Relaxed structures from a DFT study of interstitial H near the interface of Al2O3 on In-terminated InP(001)

They can include metastable forms and reference structures, such as a clean host or a free molecule. Learned potentials proposed many of the starting structures, and made any amorphous part.

A periodic cell (Al58H3In56O98P48, charge +1), relaxed in r2SCAN:
263
Lattice="11.8136 0 0 0 11.8136 0 0.3338 0.4991 31.6408" pbc="T T T"
In 6.339 5.505 0.029
O 7.331 10.658 0.043
H 9.157 6.702 0.093
In 5.71 0.258 0.226
In 11.807 5.984 0.211
In 0.24 11.773 0.154
In 2.706 2.875 0.277
In 9.002 3.012 0.257
In 8.544 9.124 0.633
In 2.903 9.13 0.969
P 4.401 4.497 1.449
P 7.368 1.658 1.641
P 10.379 10.497 1.71
P 10.292 4.603 1.753
P 7.159 7.32 1.754
P 1.389 7.387 1.812
P 1.337 1.501 1.876
P 4.518 10.643 2.021
In 8.852 0.159 3.137
In 5.869 3.123 3.115
In 3.023 5.943 3.154
In 11.729 3.09 3.253
In 8.775 6.032 3.262
In 5.872 8.936 3.329
In 11.729 8.991 3.254
In 2.89 0.185 3.41
P 10.26 1.614 4.715
P 4.457 1.687 4.719
P 1.497 4.535 4.661
P 7.306 4.543 4.705
P 4.359 7.466 4.726
P 10.291 7.493 4.714
P 7.424 10.465 4.667
P 1.416 10.431 4.758
In 5.925 0.14 6.152
In 11.769 0.154 6.194
In 2.961 3.117 6.212
In 8.806 3.093 6.197
In 5.891 6.045 6.209
In 11.834 6.034 6.155
In 2.915 8.98 6.22
In 8.865 9.018 6.202
P 10.33 4.575 7.633
P 4.428 10.487 7.634
P 1.468 1.628 7.651
P 7.364 1.611 7.682
P 4.42 4.59 7.694
P 1.449 7.513 7.684
P 7.373 7.546 7.659
P 10.323 10.491 7.686
In 2.962 0.162 9.13
In 11.813 3.115 9.135
In 8.883 6.081 9.122
In 5.905 9.033 9.143
In 8.864 0.164 9.167
In 5.912 3.12 9.158
In 2.955 6.071 9.164
In 11.807 9.021 9.156
P 10.357 1.641 10.631
P 4.427 1.65 10.618
P 1.455 4.617 10.62
P 7.406 4.619 10.607
P 4.45 7.539 10.626
P 10.348 7.54 10.634
P 1.468 10.518 10.613
P 7.386 10.499 10.629
In 5.952 0.218 12.093
In 2.955 3.158 12.072
In 8.907 3.17 12.081
In 5.962 6.099 12.124
In 11.829 6.091 12.145
In 2.941 9.019 12.053
In 8.874 9.026 12.1
In 11.83 11.989 12.14
P 4.438 10.502 13.468
P 1.473 1.734 13.573
P 7.435 1.726 13.555
P 4.454 4.611 13.559
P 10.368 4.602 13.628
P 7.465 7.543 13.633
P 1.488 7.599 13.613
P 10.316 10.506 13.599
In 3.017 12.033 14.898
In 2.994 6.093 15.03
In 5.978 9.146 14.96
In 8.906 0.27 15.055
In 5.926 3.152 15.057
In 11.752 9.008 15.109
In 11.833 3.162 15.163
In 8.929 6.044 15.164
P 4.622 1.45 16.442
P 4.597 7.566 16.433
P 1.393 10.723 16.363
P 7.274 10.746 16.464
P 10.399 1.622 16.649
P 7.399 4.56 16.637
P 1.554 4.681 16.576
P 10.469 7.431 16.734
In 2.962 9.11 17.439
In 3.049 2.934 17.647
In 8.819 9.119 17.558
In 6.324 6.448 17.96
In 8.843 2.989 18.143
In 0.341 0.435 18.18
In 6.046 0.352 18.445
In 0.448 6.168 18.419
O 1.48 7.947 18.364
O 7.288 8.121 18.625
O 1.509 2.04 18.79
O 7.779 1.406 19.139
O 4.435 3.336 19.148
H 9.631 4.065 19.249
O 2.654 10.16 19.292
O 8.613 10.25 19.378
O 4.306 0.7 19.747
O 3.406 6.033 19.66
Al 1.287 9.002 19.741
O 5.614 10.261 19.815
O 0.707 4.635 19.9
Al 7.123 9.319 19.933
Al 4.603 4.842 19.985
O 6.09 5.832 19.976
O 11.393 9.367 19.996
O 11.532 11.809 20.11
Al 1.112 2.95 20.234
Al 10.086 10.686 20.333
Al 3.952 10.863 20.301
O 11.72 6.993 20.65
Al 4.363 2.254 20.728
Al 7.958 1.442 20.945
O 11.396 2.505 21.001
O 6.243 2.198 21.117
Al 3.092 6.848 21.128
O 2.255 8.358 21.098
O 2.585 2.975 21.231
O 9.519 0.487 21.343
Al 0.454 5.539 21.384
O 7.155 8.269 21.415
Al 6.2 6.743 21.532
Al 10.947 8.378 21.516
O 4.756 4.047 21.58
O 8.522 3.098 21.68
O 9.557 9.606 21.656
Al 11.355 0.832 21.785
O 3.156 10.691 21.971
Al 10.247 3.303 22.122
Al 6.686 3.71 22.099
O 2.118 5.692 22.127
O 4.542 6.971 22.143
O 7.295 11.982 22.14
O 4.258 1.212 22.328
O 10.935 4.927 22.394
O 1.212 0.948 22.538
O 6.935 5.475 22.55
Al 3.067 4.117 22.59
Al 2.142 9.3 22.61
O 9.845 7.428 22.667
Al 8.452 8.615 22.717
O 0.326 9.106 22.688
Al 5.94 1.122 22.773
Al 2.83 0.37 22.972
Al 8.931 11.549 23.023
O 10.821 11.524 23.242
O 10.944 2.359 23.456
O 6.491 2.729 23.56
Al 10.282 6.052 23.644
O 1.598 3.777 23.777
O 2.871 8.161 23.788
Al 1.002 2.09 23.943
O 4.146 4.828 23.85
Al 3.808 6.632 23.939
O 8.518 10.02 23.914
Al 11.761 10.278 23.985
O 7.59 7.735 24.079
O 8.78 1.148 24.186
Al 7.33 6.015 24.219
O 1.778 10.405 24.227
O 8.976 5.201 24.447
O 6.092 0.489 24.535
O 2.756 1.323 24.5
O 11.729 6.406 24.621
Al 7.274 1.792 24.802
Al 1.183 5.138 24.893
O 5.245 6.858 24.949
Al 10.266 1.675 25.092
Al 2.408 9.06 25.242
Al 8.177 8.985 25.346
O 12.044 1.465 25.411
Al 5.032 4.777 25.388
O 6.803 4.844 25.437
O 2.628 5.981 25.415
O 10.998 9.604 25.428
O 6.357 9.618 25.66
O 9.462 7.606 25.801
Al 8.512 4.146 25.91
Al 11.399 7.818 25.895
Al 3.647 1.561 25.998
O 10.195 3.343 25.998
Al 5.996 11.31 25.977
O 4.574 3.135 26.107
Al 5.408 8.202 26.108
O 7.773 2.531 26.282
O 3.75 8.88 26.349
O 1.277 8.377 26.381
O 9.733 0.492 26.513
O 1.022 4.367 26.498
O 4.512 11.96 26.683
Al 10.304 10.554 26.904
Al 0.718 1.056 27.011
O 8.645 9.724 26.976
Al 2.64 5.192 27.147
O 4.548 5.469 27.083
O 12.068 11.239 27.248
O 2.355 1.586 27.261
Al 11.392 3.67 27.279
Al 9.409 6.63 27.255
O 11.169 6.61 27.258
O 6.648 7.564 27.323
O 6.869 12.105 27.321
O 8.726 5.038 27.466
Al 8.388 1.232 27.571
Al 2.655 8.215 27.755
Al 4.835 3.775 27.861
O 11.549 2.078 28.106
O 2.026 6.54 28.148
Al 5.63 6.397 28.313
Al 7.848 8.788 28.316
Al 5.32 0.542 28.419
O 3.092 3.916 28.367
O 10.917 9.401 28.432
O 4.294 7.771 28.499
O 4.857 2.224 28.611
O 6.26 4.653 28.62
Al 0.377 6.223 28.606
O 8.967 7.428 28.726
O 8.797 2.639 28.751
O 2.036 9.627 28.833
Al 0.432 10.457 28.788
Al 3.053 2.04 28.863
Al 7.982 4.205 28.92
O 11.692 4.528 28.872
O 6.521 9.724 29.05
O 9.049 12.037 29.038
O 3.648 12.049 29.247
Al 10.425 1.332 29.375
Al 10.187 8.333 29.697
Al 5.295 8.624 29.683
O 6.357 12.218 29.85
O 11.714 7.241 29.913
Al 3.041 10.611 29.947
Al 7.749 11.051 29.899
O 11.69 11.811 29.861
O 6.096 7.059 30.002
O 8.81 9.523 29.991
O 1.91 2.32 30.208
Al 0.544 3.48 30.175
O 8.149 4.759 30.637
O 10.899 2.49 30.748
O 4.215 9.508 30.695
O 1.302 4.668 31.252
O 2.051 10.861 31.374
H 4.556 2.114 31.581
O 10.118 7.916 31.567

A periodic cell (Al58H3In56O98P48, net moment 1 μB), relaxed in r2SCAN:
263
Lattice="11.8136 0 0 0 11.8136 0 0.3338 0.4991 31.6408" pbc="T T T"
In 0.484 0.136 0.026
O 7.891 10.929 0.09
In 9.017 3.09 0.173
In 0.066 5.904 0.277
In 6.03 0.103 0.445
In 2.887 3.233 0.365
In 2.966 9.096 0.98
In 8.908 9.334 1.036
P 4.489 4.882 1.552
P 7.404 1.833 1.708
P 1.484 1.704 1.836
P 10.274 4.654 1.768
P 7.265 7.613 1.825
P 1.37 7.444 1.869
P 10.669 10.84 1.888
P 4.534 10.674 2.051
In 5.862 3.373 3.107
In 8.935 0.357 3.228
In 11.812 3.204 3.258
In 3.035 6.061 3.274
In 8.801 6.198 3.254
In 11.84 9.142 3.347
In 2.956 0.36 3.4
In 5.984 9.077 3.446
P 4.527 1.84 4.73
P 7.372 4.688 4.732
P 10.345 7.624 4.746
P 10.345 1.792 4.793
P 1.499 4.655 4.756
P 4.397 7.628 4.801
P 1.546 10.584 4.815
P 7.486 10.666 4.758
In 5.97 0.317 6.207
In 11.834 0.271 6.223
In 2.998 3.221 6.237
In 8.855 3.254 6.241
In 5.931 6.17 6.23
In 11.852 6.166 6.215
In 8.91 9.142 6.228
In 2.995 9.126 6.304
P 1.516 1.739 7.701
P 7.419 1.763 7.737
P 4.463 4.699 7.718
P 10.363 4.711 7.707
P 1.493 7.643 7.728
P 7.415 7.665 7.692
P 4.496 10.639 7.704
P 10.377 10.605 7.715
In 2.993 0.271 9.181
In 8.903 0.27 9.184
In 5.94 3.24 9.198
In 11.846 3.219 9.166
In 2.988 6.17 9.18
In 8.898 6.2 9.17
In 5.948 9.141 9.176
In 11.837 9.127 9.191
P 1.492 4.714 10.649
P 4.484 7.633 10.648
P 10.391 1.736 10.661
P 4.462 1.756 10.66
P 7.431 4.725 10.654
P 10.379 7.644 10.675
P 1.496 10.615 10.654
P 7.432 10.6 10.659
In 5.974 0.297 12.112
In 2.971 3.242 12.102
In 8.924 3.249 12.101
In 2.956 9.089 12.07
In 8.895 9.113 12.133
In 11.844 0.257 12.169
In 5.972 6.186 12.155
In 11.847 6.167 12.164
P 4.457 10.569 13.476
P 1.489 1.809 13.599
P 7.455 1.797 13.573
P 4.47 4.686 13.588
P 10.388 4.671 13.647
P 1.507 7.666 13.632
P 10.337 10.582 13.633
P 7.486 7.616 13.657
In 3.023 0.271 14.903
In 5.978 9.199 14.969
In 8.905 0.331 15.075
In 5.931 3.204 15.069
In 2.989 6.144 15.051
In 11.756 9.053 15.124
In 11.829 3.214 15.184
In 8.94 6.1 15.179
P 4.63 1.491 16.442
P 4.603 7.606 16.438
P 1.407 10.76 16.367
P 7.272 10.79 16.469
P 7.417 4.592 16.641
P 1.554 4.721 16.594
P 10.397 1.67 16.671
P 10.484 7.469 16.744
In 2.964 9.136 17.439
In 8.808 9.139 17.536
In 3.028 2.946 17.641
In 6.309 6.45 17.957
In 0.317 0.433 18.181
In 8.829 3.012 18.174
O 1.484 7.961 18.349
In 6.028 0.362 18.446
In 0.459 6.177 18.456
O 7.285 8.124 18.594
O 1.496 2.03 18.775
O 7.764 1.411 19.135
O 4.413 3.316 19.146
H 9.582 4.094 19.295
O 2.649 10.159 19.302
O 8.594 10.255 19.357
O 4.288 0.679 19.742
O 3.335 5.987 19.666
Al 1.29 9.008 19.733
O 5.601 10.245 19.806
O 0.671 4.596 19.9
Al 7.111 9.306 19.913
Al 4.56 4.822 19.987
O 6.034 5.827 19.958
O 11.392 9.341 19.976
O 11.514 11.787 20.106
Al 1.083 2.916 20.227
Al 10.073 10.661 20.317
Al 3.949 10.843 20.315
O 11.69 6.939 20.615
Al 4.338 2.229 20.727
Al 7.924 1.416 20.943
O 11.362 2.471 20.982
O 6.21 2.171 21.109
Al 3.04 6.803 21.141
O 2.223 8.323 21.09
O 2.551 2.925 21.225
O 9.489 0.45 21.332
Al 0.403 5.49 21.386
O 7.12 8.233 21.373
Al 6.154 6.717 21.527
Al 10.93 8.334 21.481
O 4.708 4.011 21.576
O 9.535 9.543 21.596
O 8.487 3.06 21.687
Al 11.324 0.808 21.8
O 3.145 10.634 21.984
Al 10.215 3.262 22.115
Al 6.643 3.669 22.109
O 2.063 5.642 22.133
O 4.494 6.907 22.137
O 7.255 11.94 22.113
O 4.229 1.163 22.319
O 10.89 4.886 22.404
O 1.196 0.892 22.53
O 6.864 5.433 22.537
Al 3.018 4.067 22.584
O 9.834 7.383 22.63
Al 2.113 9.245 22.619
Al 8.434 8.56 22.66
O 0.294 9.053 22.666
Al 5.904 1.057 22.785
Al 8.895 11.514 22.997
Al 2.812 12.127 22.97
O 10.788 11.466 23.226
O 10.929 2.277 23.413
O 6.431 2.668 23.558
Al 10.2 6.017 23.649
O 1.561 3.714 23.77
O 2.822 8.08 23.783
O 8.493 9.974 23.844
Al 0.997 2.021 23.944
O 4.1 4.738 23.865
Al 3.773 6.552 23.973
O 7.569 7.687 23.998
Al 11.714 10.209 23.973
O 8.744 1.121 24.134
Al 7.169 6.005 24.23
O 1.727 10.319 24.235
O 8.874 5.172 24.41
O 2.734 1.226 24.513
O 6.082 0.412 24.553
O 11.648 6.329 24.654
Al 7.237 1.731 24.791
Al 1.132 5.082 24.887
O 5.262 6.835 24.871
Al 10.236 1.613 25.05
Al 2.338 8.961 25.245
Al 8.117 8.94 25.259
O 12.015 1.402 25.392
Al 4.99 4.535 25.378
O 6.732 4.748 25.403
O 2.573 5.925 25.407
O 10.938 9.539 25.408
O 6.312 9.537 25.534
O 9.398 7.56 25.746
O 10.157 3.293 25.938
Al 8.468 4.11 25.852
Al 11.311 7.753 25.902
Al 3.638 1.381 26.031
Al 6.007 11.207 26.016
O 4.571 2.938 26.1
Al 5.346 8.164 26.066
O 7.752 2.486 26.244
O 9.684 0.428 26.433
O 1.193 8.287 26.379
O 3.668 8.741 26.353
O 0.979 4.277 26.474
O 4.495 11.784 26.683
O 8.527 9.71 26.878
Al 10.216 10.499 26.864
Al 0.702 0.954 26.982
O 4.492 5.283 27.017
Al 11.349 3.562 27.235
Al 2.6 5.06 27.156
Al 9.244 6.657 27.242
O 6.562 7.427 27.209
O 12.004 11.153 27.228
O 2.34 1.43 27.274
O 11.027 6.639 27.347
O 8.663 5.02 27.398
O 6.879 12.048 27.363
Al 8.389 1.206 27.511
Al 2.556 8.059 27.735
Al 4.81 3.589 27.874
O 11.498 1.975 28.03
O 1.892 6.395 28.12
Al 7.493 8.86 28.149
Al 5.565 6.272 28.258
O 3.064 3.761 28.369
O 10.786 9.393 28.416
O 5.827 9.694 28.363
O 4.12 7.48 28.497
Al 5.309 12.065 28.483
O 4.848 2.003 28.571
O 6.213 4.54 28.593
Al 12.082 6.088 28.615
O 8.806 7.566 28.646
O 8.742 2.569 28.682
Al 7.963 4.139 28.831
O 11.651 4.397 28.834
O 1.931 9.49 28.848
Al 0.355 10.391 28.783
Al 3.043 1.872 28.907
O 9.165 12.001 28.973
O 3.616 11.895 29.281
Al 10.519 1.274 29.379
Al 10.236 8.148 29.545
Al 5.12 8.544 29.496
O 6.131 7.109 29.845
O 7.84 9.588 29.778
Al 2.974 10.463 29.949
O 11.707 11.741 29.873
O 11.571 7.024 29.994
Al 7.932 11.319 30.006
O 6.343 12.071 30.01
O 1.747 2.101 30.129
Al 0.582 3.423 30.154
O 8.349 4.773 30.431
H 8.536 9.14 30.378
O 10.91 2.47 30.732
O 4.148 9.351 30.676
H 4.341 2.82 31.003
O 9.768 8.684 31.086
O 1.37 4.657 31.166
O 2.071 10.809 31.41
In 6.999 6.213 31.542

A periodic cell (Al58H3In56O98P48, charge -1), relaxed in r2SCAN:
263
Lattice="11.8136 0 0 0 11.8136 0 0.3338 0.4991 31.6408" pbc="T T T"
In 0.47 0.127 0.003
O 7.906 10.926 0.077
In 9.023 3.129 0.172
In 0.053 5.897 0.297
In 6.049 0.1 0.433
In 2.884 3.283 0.437
In 2.979 9.082 0.98
In 8.88 9.318 1.063
P 4.413 4.975 1.611
P 7.393 1.86 1.696
P 1.452 1.705 1.833
P 10.261 4.668 1.803
P 7.182 7.664 1.846
P 1.344 7.467 1.884
P 10.645 10.85 1.883
P 4.528 10.692 2.046
In 5.825 3.428 3.062
In 8.909 0.373 3.218
In 8.743 6.244 3.225
In 11.8 3.215 3.27
In 2.954 6.055 3.333
In 11.819 9.165 3.346
In 2.942 0.376 3.386
In 5.993 9.131 3.484
P 4.508 1.871 4.721
P 7.347 4.708 4.725
P 10.314 7.647 4.748
P 10.321 1.802 4.798
P 1.433 4.665 4.825
P 4.366 7.661 4.808
P 1.532 10.605 4.821
P 7.468 10.727 4.809
In 11.817 0.289 6.22
In 5.939 0.37 6.222
In 2.984 3.236 6.24
In 8.831 3.277 6.228
In 5.904 6.196 6.211
In 11.796 6.197 6.239
In 8.89 9.167 6.228
In 2.979 9.147 6.311
P 1.501 1.752 7.712
P 4.45 4.719 7.724
P 10.325 4.725 7.729
P 1.47 7.665 7.741
P 7.395 7.681 7.695
P 10.365 10.623 7.726
P 4.477 10.666 7.718
P 7.403 1.798 7.757
In 2.974 0.289 9.19
In 8.888 0.291 9.18
In 11.829 3.237 9.162
In 5.926 3.271 9.207
In 2.971 6.188 9.174
In 8.868 6.219 9.179
In 11.823 9.148 9.199
In 5.934 9.161 9.17
P 4.452 1.773 10.668
P 10.38 1.75 10.668
P 1.481 4.728 10.652
P 7.416 4.745 10.679
P 4.473 7.647 10.65
P 10.365 7.658 10.683
P 1.484 10.63 10.67
P 7.422 10.614 10.662
In 5.967 0.311 12.109
In 2.961 3.257 12.102
In 8.918 3.263 12.103
In 2.949 9.101 12.07
In 8.886 9.129 12.133
In 11.832 0.273 12.173
In 5.957 6.208 12.163
In 11.838 6.181 12.162
P 4.454 10.578 13.479
P 1.484 1.82 13.604
P 7.453 1.806 13.577
P 4.462 4.697 13.595
P 1.503 7.674 13.636
P 10.33 10.592 13.641
P 10.387 4.68 13.653
P 7.483 7.629 13.665
In 3.021 0.281 14.901
In 5.976 9.21 14.97
In 8.905 0.344 15.08
In 5.929 3.214 15.065
In 2.984 6.153 15.054
In 11.754 9.06 15.121
In 11.83 3.224 15.186
In 8.938 6.108 15.18
P 4.638 1.493 16.436
P 4.608 7.611 16.436
P 1.408 10.764 16.367
P 7.278 10.793 16.474
P 7.418 4.594 16.642
P 1.559 4.723 16.599
P 10.403 1.678 16.676
P 10.491 7.471 16.745
In 2.969 9.142 17.432
In 8.816 9.14 17.532
In 3.04 2.948 17.636
In 6.31 6.453 17.954
In 0.322 0.433 18.182
In 8.836 3.019 18.176
O 1.501 7.954 18.347
In 6.045 0.36 18.441
In 0.466 6.175 18.461
O 7.296 8.121 18.591
O 1.516 2.021 18.768
O 7.789 1.401 19.127
O 4.434 3.303 19.14
H 9.589 4.109 19.293
O 2.669 10.15 19.303
O 8.617 10.244 19.36
O 4.306 0.664 19.731
O 3.366 5.975 19.663
Al 1.314 8.998 19.735
O 5.621 10.232 19.812
O 0.701 4.583 19.896
Al 7.131 9.297 19.917
Al 4.587 4.806 19.984
O 6.059 5.813 19.953
O 11.415 9.326 19.978
O 11.539 11.772 20.107
Al 1.107 2.902 20.224
Al 10.099 10.647 20.32
Al 3.972 10.829 20.314
O 11.712 6.921 20.61
Al 4.36 2.212 20.721
Al 7.95 1.394 20.937
O 11.383 2.456 20.965
O 6.234 2.148 21.096
Al 3.069 6.786 21.141
O 2.247 8.304 21.086
O 2.576 2.908 21.219
O 9.513 0.43 21.329
Al 0.431 5.473 21.383
O 7.147 8.214 21.369
Al 6.181 6.699 21.525
Al 10.954 8.318 21.481
O 4.734 3.988 21.569
O 9.557 9.527 21.597
O 8.512 3.038 21.677
Al 11.346 0.799 21.811
O 3.173 10.609 21.981
Al 10.24 3.244 22.106
Al 6.667 3.643 22.104
O 2.091 5.623 22.126
O 4.522 6.89 22.135
O 7.277 11.908 22.094
O 4.254 1.135 22.304
O 10.92 4.864 22.396
O 1.227 0.87 22.521
O 6.887 5.407 22.525
Al 3.044 4.048 22.582
O 9.863 7.363 22.622
Al 2.139 9.223 22.619
Al 8.46 8.536 22.66
O 0.32 9.031 22.664
Al 5.928 1.024 22.773
Al 8.917 11.48 22.99
Al 2.84 12.101 22.967
O 10.812 11.437 23.223
O 10.96 2.234 23.384
O 6.456 2.632 23.544
Al 10.233 5.999 23.646
O 1.588 3.692 23.76
O 2.846 8.056 23.78
O 8.515 9.944 23.844
Al 1.036 1.994 23.942
O 4.129 4.715 23.859
Al 3.8 6.53 23.982
O 7.596 7.655 23.987
Al 11.74 10.185 23.977
O 8.765 1.095 24.113
Al 7.199 5.974 24.219
O 1.756 10.299 24.228
O 8.903 5.134 24.369
O 2.768 1.21 24.502
O 6.103 12.187 24.532
O 11.687 6.301 24.642
Al 7.257 1.693 24.782
Al 1.169 5.055 24.89
O 5.288 6.806 24.878
Al 10.269 1.567 25.03
Al 2.367 8.942 25.244
Al 8.136 8.903 25.262
O 12.047 1.35 25.371
Al 5.021 4.516 25.377
O 6.767 4.707 25.375
O 2.611 5.899 25.409
O 10.967 9.504 25.405
O 6.331 9.501 25.518
O 9.434 7.517 25.726
Al 8.513 4.068 25.805
O 10.204 3.253 25.894
Al 11.346 7.721 25.899
Al 3.663 1.363 26.03
Al 6.017 11.167 25.998
O 4.609 2.911 26.09
Al 5.37 8.135 26.087
O 7.791 2.45 26.226
O 3.694 8.728 26.347
O 1.225 8.258 26.369
O 9.712 12.185 26.396
O 1.019 4.242 26.463
O 4.509 11.753 26.664
O 8.552 9.664 26.877
Al 10.243 10.454 26.872
Al 0.725 0.921 26.977
O 4.542 5.251 27.022
Al 11.378 3.535 27.219
Al 2.638 5.034 27.168
Al 9.285 6.624 27.233
O 6.619 7.385 27.18
O 12.031 11.117 27.221
O 2.362 1.412 27.265
O 8.729 4.975 27.332
O 11.068 6.608 27.337
O 6.893 12.015 27.33
Al 8.423 1.13 27.474
Al 2.583 8.037 27.736
Al 4.863 3.558 27.873
O 11.516 1.945 28
O 1.918 6.371 28.12
Al 7.519 8.806 28.159
Al 5.635 6.236 28.258
O 5.853 9.646 28.343
O 3.112 3.736 28.363
O 10.809 9.364 28.421
O 4.157 7.451 28.467
Al 5.327 12.033 28.473
O 4.873 1.97 28.561
O 8.853 2.486 28.62
O 6.304 4.482 28.559
Al 12.107 6.064 28.626
O 8.845 7.532 28.636
Al 8.073 4.071 28.762
O 11.694 4.366 28.815
O 1.948 9.467 28.843
Al 0.369 10.378 28.792
Al 3.063 1.857 28.906
O 9.179 11.932 28.938
Al 10.482 1.295 29.346
O 3.635 11.867 29.266
Al 5.15 8.5 29.498
Al 10.252 8.128 29.564
O 6.183 7.082 29.806
O 7.853 9.547 29.785
Al 2.992 10.439 29.946
O 11.699 11.739 29.852
O 11.593 7.01 29.995
Al 7.952 11.278 30
O 6.365 12.038 29.99
O 1.761 2.086 30.113
Al 0.589 3.403 30.165
O 8.642 4.735 30.25
H 8.543 9.102 30.398
O 10.923 2.448 30.728
O 4.162 9.319 30.666
H 4.319 2.868 31.046
O 9.783 8.673 31.105
O 1.356 4.652 31.174
O 2.08 10.799 31.396
In 7.136 6.075 31.504
